amorphous indium gallium zinc oxide with an atomic ratio of In:Ga:Zn = 1:2:1, O atom (neighbours Ga at 1.88 Å (which has 4 O), Zn at 2.03 Å (4 O), Zn at 2.05 Å (4 O); 3.58 Å from the defect) at an O vacancy (charge +2; the missing O was bonded to 1 In and 2 Ga; nearest metals In at 1.8 Å, Ga at 2.1 Å, Ga at 2.9 Å, Zn at 3.2 Å and Ga at 3.3 Å)
functional: r2SCAN with half a core hole
remark: such values missed their lab check; a learned potential made the glass
shift of the onset of the O K-edge absorption (relative to the same atom without the defect): 0.02 eV
shift of the centroid of the O K-edge absorption (relative to the same atom without the defect): -0.67 eV

amorphous In-Ga-Zn oxide (In:Ga:Zn = 5:1:6), O atom (neighbours Zn at 1.94 Å (which has 3 O), In at 2.09 Å (6 O), In at 2.16 Å (6 O); 3.1 Å from the defect) at an O vacancy (charge 0; the missing O was bonded to 1 In, 1 Ga and 1 Zn; nearest metals Zn at 1.5 Å, Ga at 1.7 Å, In at 2.7 Å, Zn at 3.2 Å and Zn at 3.4 Å)
functional: LAK with a full core hole on r2SCAN geometries
remark: such values missed their lab check; a learned potential made the glass; it may ionize in a larger cell
shift of the onset of the O K-edge absorption (relative to the same atom without the defect): -0.26 eV
shift of the centroid of the O K-edge absorption (relative to the same atom without the defect): 0.12 eV